Calculated properties

Calculations on Bi1 Se6 Sn3 (space group No. 11) with r2SCAN+rVV10 yield a selenium 4p occupation number per atom of 4.5 and a selenium 4p band centre (filled states only, Fermi level at zero) of -3.05 eV.
With r²SCAN, we obtain for barium hydride (BaH$_2$) (space group No. 62) a barium 5p occupation number per atom of 6.0, an occupied Ba 5p band center relative to the valence band maximum of -11.50 eV, a hydrogen 1s occupation number per atom of 1.7 and an occupied H 1s band center relative to the valence band maximum of -0.90 eV.
With r²SCAN, we obtain for Sc6SiS5 (space group C2/m) a scandium 3d occupation number per atom of 1.9, a scandium 3d band centre (filled states only, Fermi level at zero) of -3.47 eV, a silicon 3p occupation number per atom of 3.4, a silicon 3p band centre (filled states only, Fermi level at zero) of -2.44 eV, a sulfur 3p occupation number per atom of 4.8 and a sulfur 3p band centre (filled states only, Fermi level at zero) of -5.41 eV.
With r2SCAN+U, we obtain for Fe1 O8 V3 (space group No. 5) an iron 3d occupation number per atom of 5.7, an occupied Fe 3d band center relative to the valence band maximum of -7.27 eV, a vanadium 3d occupation number per atom of 3.0, an occupied V 3d band center relative to the valence band maximum of -5.03 eV, an oxygen 2p occupation number per atom of 4.9 and an occupied O 2p band center relative to the valence band maximum of -4.72 eV.
With r²SCAN, we obtain for In1 Mg6 Sn2 (space group No. 71) a tin 5p occupation number per atom of 3.7 and a tin 5p band centre (filled states only, Fermi level at zero) of -3.07 eV.
With r2SCAN+rVV10, we obtain for Cs2ZnTiSe4 (space group Fddd) a selenium 4p occupation number per atom of 4.9 and an occupied Se 4p band center relative to the valence band maximum of -1.52 eV.
With r2SCAN+rVV10, we obtain for Br5 In4 Tl1 (space group No. 71) a thallium 6s occupation number per atom of 2.0, an occupied Tl 6s band center relative to the valence band maximum of -4.84 eV, a thallium 6p occupation number per atom of 0.8, an indium 5s occupation number per atom of 1.9, an occupied In 5s band center relative to the valence band maximum of -3.13 eV and an indium 5p occupation number per atom of 0.8.
Calculations on Cd1 H1 N1 O4 (space group No. 14) with r²SCAN yield an oxygen 2p occupation number per atom of 4.7 and an occupied O 2p band center relative to the valence band maximum of -2.97 eV.
Calculations on Cu1 Ni1 S4 (space group No. 15) with r2SCAN+rVV10 yield a copper 3d occupation number per atom of 9.6, a copper 3d band centre (filled states only, Fermi level at zero) of -3.20 eV, a nickel 3d occupation number per atom of 8.7, a nickel 3d band centre (filled states only, Fermi level at zero) of -2.18 eV, a sulfur 3p occupation number per atom of 4.4 and a sulfur 3p band centre (filled states only, Fermi level at zero) of -4.61 eV.
Calculations on Ge7 Ni16 Zr6 (space group No. 225) with r²SCAN yield a zirconium 4d occupation number per atom of 3.1, a zirconium 4d band centre (filled states only, Fermi level at zero) of -2.48 eV, a nickel 3d occupation number per atom of 8.9, a nickel 3d band centre (filled states only, Fermi level at zero) of -2.17 eV, a germanium 4s occupation number per atom of 1.4 and a germanium 4s band centre (filled states only, Fermi level at zero) of -10.05 eV.
With r²SCAN, we obtain for Cs1 F4 O10 P3 Ti2 (space group No. 13) an oxygen 2p occupation number per atom of 5.0, an occupied O 2p band center relative to the valence band maximum of -2.76 eV, a fluorine 2p occupation number per atom of 5.5 and an occupied F 2p band center relative to the valence band maximum of -3.86 eV.
With r²SCAN, we obtain for P2 Pd2 Pt5 (space group No. 2) a palladium 4d occupation number per atom of 9.2, a palladium 4d band centre (filled states only, Fermi level at zero) of -2.89 eV, a platinum 5d occupation number per atom of 8.9, a platinum 5d band centre (filled states only, Fermi level at zero) of -3.40 eV, a phosphorus 3p occupation number per atom of 3.3 and a phosphorus 3p band centre (filled states only, Fermi level at zero) of -6.05 eV.
With r²SCAN, we obtain for Ga1 Nb1 Pd2 (space group No. 123) a palladium 4d occupation number per atom of 9.2, a palladium 4d band centre (filled states only, Fermi level at zero) of -3.92 eV, a niobium 4d occupation number per atom of 4.2, a niobium 4d band centre (filled states only, Fermi level at zero) of -2.21 eV, a gallium 4s occupation number per atom of 1.0 and a gallium 4s band centre (filled states only, Fermi level at zero) of -7.71 eV.
Calculations on Mo1 Sb1 Ta1 (space group No. 129) with r2SCAN+rVV10 yield an antimony 5p occupation number per atom of 3.2 and an antimony 5p band centre (filled states only, Fermi level at zero) of -3.41 eV.
Calculations on N2 Sn1 Sr1 (space group No. 122) with r²SCAN yield a tin 5s occupation number per atom of 1.0, an occupied Sn 5s band center relative to the valence band maximum of -8.13 eV, a tin 5p occupation number per atom of 1.2, an occupied Sn 5p band center relative to the valence band maximum of -2.98 eV, a nitrogen 2p occupation number per atom of 4.5 and an occupied N 2p band center relative to the valence band maximum of -1.85 eV.
Calculations on Sc6HfIn (space group P4/mmm) with r²SCAN yield an indium 5p occupation number per atom of 2.9 and an indium 5p band centre (filled states only, Fermi level at zero) of -1.92 eV.